Simulation summary

## cubic Y2O3 in Ia-3, Ca on Y's site next to interstitial H, charge -1, spin 1/2, on the Y site with 6 O at a mean 2.28 Å, about C1 symmetry, nucleus: O with 1 H at 2.09 Å, 3 Y at 2.24 to 2.32 Å and 1 Ca at 2.38 Å, 2.09 Å from the atom with the most spin
r2SCAN on HSE06 geometries results
remark: this charge is never the stable one
¹⁷O nuclear quadrupole coupling e²Qq/h: -3.14 MHz
local spin population from Voronoi analysis: 0.205 electrons

## an O vacancy with added 2 H near the interface of Si4O5N2 on Si(001), 0.6 Å into the Si from interface 2
HSE06 results
remark: one site in one model; a nearby site is lower; a lower state of another sort isn't counted; not checked against measurements
binding energy (positive if bound) relative to 2 separate atoms of interstitial H 5.5 Å into the Si (Fermi level at the VBM of Si): 1.30 eV
binding energy (positive if bound) relative to 2 separate atoms of interstitial H 5.5 Å into the Si (Fermi level at mid-gap of Si): 2.43 eV
binding energy (positive if bound) relative to 2 separate atoms of interstitial H 5.5 Å into the Si (Fermi level at the CBM of Si): 2.38 eV

## γ-InSe (R3m) with 6.25 at.% of the In sublattice occupied by Sn (1.1×10^21 cm^-3), bulk, neutral dopants in a periodic supercell, site with 3 Se and 1 In neighbors above the layer midplane (along z), pristine r2SCAN+rVV10 lattice constants, 3m site symmetry, SOC neglected
TASK on r2SCAN+rVV10 geometries results
remark: not checked against measurements; another form is close in energy, and other methods may prefer it; its carriers are neither clearly free nor bound; the conduction band edge is ill-defined
spin-down (minority) shift on doping of the lowest branch of the split conduction band edge: -0.572 eV
spectral weight carried by the lowest level split from the bottom of the conduction band, for minority spin: 34 %
ΔE_CBM (doped − undoped, 2nd-lowest sublevel, minority spin): 0.121 eV
spectral weight of the second-lowest-energy component of the split conduction band minimum in the minority-spin channel: 63 %

## ligand-exchange pathway from PtF6 + Al(CH3)2Cl to PtClF5 + Al(CH3)2F in the gas phase
PBE0-D3(BJ)//ωB97X-D3(BJ) results
remark: not checked against measurements; strong spin-orbit coupling is left out
molar reaction enthalpy ΔrH at T = 298 K: -99.9 kJ mol⁻¹

## p(2×2)-O/Pt(111) (0.25 ML, fcc hollow), surface Pt atom (bonded to O and 9 Pt, and to Ru of the adsorbate; 1.1 Å below the adsorbate-free surface's top heavy atom) beside the adsorbed product of the step Ru(dmbd)(CO)3 → C9H9O3Ru* + H* (Ru(dmbd)(CO)3 dissociates at a C-H bond of one of the diene's methyls; dmbd = 2,3-dimethylbutadiene), θ = 0.94 nm⁻²
r2SCAN ΔSCF on r2SCAN+rVV10 geometries results
remark: its lab check passed, but had no case like this; the program warned about the relaxation's electronic state; the product may have lower forms
Pt 4f7/2 core-level binding energy relative to EF (calibrated against one experimental peak): 71.45 eV
XPS chemical shift of Pt 4f7/2 from the substrate component: 0.39 eV
initial-state component of the Pt 4f7/2 binding energy shift with respect to the substrate line: 0.20 eV
final-state contribution to the Pt 4f7/2 core-level shift relative to the substrate peak: 0.19 eV

## hydrolytic cleavage of the zirconium–oxygen bond of the ZrO2 model compound Zr(OH)3-OZr(OH)3 facilitated by aqueous NH3, 3 more waters included explicitly, 1 mol dm⁻³ etchant, proceeds by hydrolysis
ωB97M-V/C-PCM//B3LYP-D4 results
remark: this method missed its lab check; the change with temperature is unreliable; rough, as its top isn't a saddle; the metal has fewer neighbors than in many solids, so may react far more easily than its film; the metal may hold too few waters; ωB97M-V's barriers on metals are below measured ones; forms with a further bridge, which can be much lower, were left out
per-bond log10 TST rate (rate in s⁻¹) for 1 M etchant at T = 80 °C: 4.6

## MgZn7Se8 in F-43m, As on Se's site, an ordered alloy, on the 16e site with 4 Zn neighbours at a mean 2.47 Å, with the pure elements as reservoirs
r2SCAN with HSE06 band edges results
remark: not checked against measurements
defect formation enthalpy with the Fermi energy at midgap: 1.81 eV
favored charge state for the Fermi level at the gap center: -1 e

## MoS2 in P6_3/mmc, hexagonal, 2H, (0001)[2-1-10] shear, all other stress components relaxed
rev-vdW-DF2 results
true shear stress τ at γ = 1.4%: 0.22 GPa
true shear stress τ at γ = 3.5%: 0.50 GPa
true shear stress τ at γ = 5.2%: 0.63 GPa
true shear stress τ at γ = 6.1%: 0.66 GPa
true shear stress τ at γ = 7%: 0.67 GPa
true shear stress τ at γ = 7.9%: 0.65 GPa

## pristine (110) surface of rutile TiO2, ordered monolayer of the phosphonic acid C11H23O3P (R-PO(OH)2 → RPO3H* + H*, R = undec-10-enyl, H* on a surface anion), 5.23 molecules/nm², 2 per cell
BEEF-vdW on rev-vdW-DF2 geometries results
remark: not checked against measurements; sensitive to the slab's thickness; not every molecule is bonded to the surface; protons moved, so the layer isn't quite the equation's product
per-molecule reaction energy ΔEr (from the uncoated surface and gaseous reactant, ΔEr < 0 favorable): -1.86 eV

## the reaction Co(acac)3* → Co(CH3C(O)CHC(CH2)O)(acac)2* + H* on Co/Si-terminated CoSi(100) precovered with 3.8 I per nm², 1.56 nm² cell, acac: acetylacetonate
harmonic transition-state theory on optB88-vdW//rev-vdW-DF2 results
remark: the same calculation in rev-vdW-DF2 missed its lab check on clean surfaces' barriers; the search may have missed a lower arrangement of the layer; may be too fast, as any rise to the separated fragments isn't counted
log10 of the forward rate coefficient in s⁻¹ at 200 °C: 0.5
log10 of the forward rate coefficient in s⁻¹ at 300 °C: 2.8
log10 of the forward rate coefficient in s⁻¹ at 400 °C: 4.4

## α-cristobalite SiO2(101) with a single-silanol density of 4.9 nm⁻², band of the torsion of OH bonded to Hf (one mode per cell) at the reacting site after the step O-Hf(OMe)3* + H2O → O-Hf(OH)(OMe)2* + MeOH (earlier: Hf(OMe)4 monomer binds at O-H and loses OMe as MeOH), computational cell 1.6 nm² in area
PBEsol results
remark: not checked against measurements; the product may have lower forms; less sure, as it couples to atoms that were held
integrated IR absorption intensity per cell, polarised along the surface normal: 15 km/mol

## gas-phase dissociative ionization e⁻ + ZrCl3(NMe2) → ZrCl3 + NMe2⁺ (rearranged) + 2 e⁻
CCSD(T)//ωB97X-D3(BJ) results
remark: not checked against measurements
0 K thermochemical limit for the reaction: 9.72 eV

## ScF3(100) at its fivefold site, reaction Sc(SCH3)3* → Sc vacancy + Sc(SCH3)3(g) at a top Sc atom (originally bonded to 5 F), periodic surface cell, 1.62 nm² in area
ωB97M-V//r2SCAN+rVV10 results
remark: not checked against measurements; a state may be metastable; includes a rearrangement of the surface; the vacancy's form may be peculiar to r2SCAN+rVV10
desorption energy of the volatile etch product: 6.09 eV

## HfB2 in P6/mmm, hexagonal, vacancy-mediated migration of magnesium, occupying the Hf lattice site, associated with a missing Hf atom
PBEsol on r2SCAN geometries results
remark: not checked against measurements; activation energies built on it missed their lab check
barrier to migration parallel to the (001) plane: 5.87 eV
upper-bound activation energy for migration in three dimensions: 9.11 eV
E_saddle,max (solute hops) − E_min (solute–vacancy pair): 2.43 eV

## amorphous GeSe, reaction Ge-Se + H2O → Ge-OH + H-Se of one molecule with one Ge-Se bond, at one 2.43 Å bond picked for a low transition state, with the attacked Ge bonded to 2 Se and 2 Ge, and the leaving Se to 2 Ge at an angle of 94° to the bond
transition-state theory on r2SCAN+rVV10 results
remark: not checked against measurements; a learned potential made the glass; may be several orders of magnitude too high; the highest of 2 saddles; no tunnelling or back reaction
base-10 logarithm of the unimolecular rate constant in s⁻¹ for reaction of the pre-reactive complex at 25 °C: 2.7
log10 of the number of reactions per bond per second at 25 °C when equilibrated with the gas at 1 bar: -1.3

## reaction Ru(CH2CHCHCH2)(PhEt)* → Ru(PhEt)* + CH2CHCHCH2* on Ru(0001) precovered with 3.8 NH per nm², 1.59 nm² cell, PhEt: ethylbenzene
r2SCAN+rVV10//rev-vdW-DF2 results
remark: the same calculation in rev-vdW-DF2 missed its lab check on clean surfaces' barriers; a bond is so stretched that an adsorbate may be little more than its pieces; the barrier may be far too high, as the path may not begin at the reactant's lowest pose; DFT didn't follow the whole path
activation barrier relative to the adsorbed reactant: 0.89 eV

## a single Pt adatom on Au(100)
PBEsol results
remark: the same calculation in r2SCAN+rVV10 missed its lab check on metal adatoms
Ead, free-atom reference (negative for exothermic adsorption): -5.169 eV

## NbC in Fm-3m, cubic, under uniaxial tension along [100], all other stress components relaxed
r2SCAN results
remark: past the first instability in r2SCAN
ε_trans along [010] at ε_axial = +7.5%: -1.1 %
ε_trans along [010] at ε_axial = +10%: -1.4 %
ε_trans along [010] at ε_axial = +12.5%: -1.6 %
ε_trans along [010] at ε_axial = +15%: -1.9 %
ε_trans along [010] at ε_axial = +17.5%: -2.2 %
ε_trans along [010] at ε_axial = +20%: -2.4 %

## MgZnO2 in Pmc21, S on O's site, an ordered alloy, on the 2a site with 2 Mg + 2 Zn neighbours at a mean 1.98 Å
r2SCAN with HSE06 band edges results
remark: such peaks were too low in GaN
vertical emission energy for radiative electron capture by the +1 state: 2.58 eV

## Na2Si2O5 in non-crystalline form, one H2O molecule, most stable site in a single supercell, center 0.79 Å from the nearest unperturbed host atom, shortest guest–host distance d(H–O) = 1.51 Å
r2SCAN on r2SCAN+rVV10 geometries results
remark: not checked against measurements; a learned potential made the glass; bonds of the glass change; for the intact gas, which may also react with the glass
dissolution energy (referenced to the free gas, negative if favorable): -0.96 eV

## the reactant complex of the gas-phase oxidative addition Co(CO)3 + CH4 → CoH(CH3)(CO)3, doublet
r2SCAN-D4//ωB97X-D3(BJ) results
remark: not checked against measurements
H(298 K) − ΣH(free reactants, 298 K): -13.7 kJ mol⁻¹

## oxidation of the Ge–Si bond in the SiGe cluster model GeH2(OH)-SiH3 by ClO⁻ in water, 3 extra explicit H2O, [etchant] = 1 M, multistep oxidation pathway
DLPNO-CCSD(T)/CBS//B3LYP-D4 plus ωB97M-V/SMD solvation results
remark: this method missed its lab check; the change with temperature is unreliable; only the oxidant's O transfer was searched, and its Cl transfer may be much faster; ωB97M-V's barriers for Ge and SiGe are far above those from measured etch rates
per-bond log10 TST rate (rate in s⁻¹) for 1 M etchant at T = 80 °C: 3.6

## corundum (Al2O3), calcium–yttrium complex (Ca_Al–Y_Al), charge 0, spin 1/2, about C1 symmetry, nucleus: O with 2 Al at 1.84 to 1.91 Å, 1 Y at 2.10 Å and 1 Ca at 2.23 Å, 2.26 Å from the atom with the most spin
DD-PBE0 on HSE06 geometries results
remark: the sign means little, as η is near 1
¹⁷O nuclear quadrupole coupling e²Qq/h: 4.63 MHz

## Pca2₁ ZrO2 with 12.5% Gd on cation sites and 6.25% F on anion sites, fully relaxed at zero stress, one Zr28Gd4O60F4 special quasirandom structure, uniform switching path that exchanges the polar and spacer layers
r2SCAN+rVV10 results
mean anion travel with respect to the cation sublattice: 0.551 Å
path-averaged effective charge of an anion: -1.91 e